First-principles data

- InRe4C14O14I3 in C2/c, (201) surface plane: r2SCAN+rVV10 surface energy 0.10 J m⁻²
- BeGa2SiN4 in I-4: r2SCAN formation enthalpy -1.00 eV atom⁻¹